Calculated properties

Calculations on Ca<sub>2</sub>MgRh<sub>3</sub> [P6<sub>3</sub>/mmc] with r²SCAN yield an ε<sub>2</sub>^inter(3 eV) of 13 and an ε<sub>2</sub>^inter(5 eV) of 4.8.

Calculations on TaNbRhCu [Pmmm] with r²SCAN yield a volume per atom of 15.2 Å^3/atom.

Calculations on Ba<sub>2</sub>EuO<sub>6</sub>W [R-3] with r²SCAN yield a heat of formation of -3.01 eV/atom.

With r²SCAN, we obtain for C<sub>2</sub>Ta<sub>3</sub> [R-3m] a plasma energy ħω_p of 5.28 eV, a root mean square (RMS) electron velocity on the Fermi surface of 7.42 ×10⁵ m/s, a ρλ of 13.3 ×10⁻¹⁶ Ω m², a ħω_p,min of 4.50 eV, a plasma frequency along the direction where it is highest of 6.56 eV and a product of resistivity and electron mean free path along the most favourable axis of 8.98 ×10⁻¹⁶ Ω m².

Calculations on B<sub>6</sub>VZr<sub>2</sub> [P6/mmm] with r²SCAN yield a bulk elastic modulus of 243 GPa.

With r²SCAN shifted to the HSE06 gap, we obtain for FrO<sub>3</sub>RbSe [P-3m1] a static index of refraction (electronic only) of 1.69, a high-frequency dielectric constant ε<sub>∞</sub> of 2.87, a refractive index at 589 nm of 1.72, a Δn(λ → ∞) of 0.076, an optical birefringence at 589 nm of 0.082 and a V-number of 43.

Calculations on Au<sub>4</sub>Mn<sub>3</sub> [I4/mmm] with r²SCAN yield a modulus of rigidity of 34.6 GPa, a tensile modulus of 94.6 GPa, a transverse contraction ratio of 0.37, a volumetric mass density of 13.6 g cm⁻³, a bulk modulus of elasticity of 118 GPa and a universal elastic anisotropy index of 7.2.

With r²SCAN+rVV10, we obtain for Bi2MoO4(TeO3)2 [C2/c] a d<sub>NN</sub>(Mo–O) of 1.75 Å, a d<sub>NN</sub>(Te–O) of 1.88 Å and a d<sub>NN</sub>(Bi–O) of 2.26 Å.

With r²SCAN, we obtain for Co<sub>6</sub>ScSn<sub>6</sub> [P6/mmm] a magnitude of the spin contribution to the scandium magnetic moment in the presence of SOC of 0.23 Bohr magnetons and a magnitude of the spin contribution to the cobalt magnetic moment in the presence of SOC of 1.38 Bohr magnetons.

Calculations on Yb2CoH5 [I4mm] with r²SCAN yield a magnitude of the spin contribution to the ytterbium magnetic moment in the presence of SOC of 0.16 Bohr magnetons, a magnitude of the spin contribution to the cobalt magnetic moment in the presence of SOC of 0.45 Bohr magnetons and a total spin magnetic moment with spin-orbit coupling of 0.15 μB per formula unit.

With r²SCAN+rVV10, we obtain for C<sub>4</sub>H<sub>8</sub>N<sub>2</sub>O [P2<sub>1</sub>/c] an elastic constant C<sub>46</sub> of -5.8 GPa.

Calculations on Mo<sub>2</sub>V<sub>3</sub>W<sub>3</sub> [Immm] with r²SCAN yield an elastic constant C<sub>44</sub> of 138 GPa, an elastic constant C<sub>55</sub> of 86.3 GPa and an elastic constant C<sub>66</sub> of 66.2 GPa.